Computed values

| compound | symmetry | system | theory | ε_zz (z normal to the (001) plane) [%] |
|---|---|---|---|---|
| U2OsC2 (uranium osmium carbide) | I4/mmm, tetragonal | biaxial ε_∥ = +3.6%, (001) plane | DFT-PBEsol | -1.793 |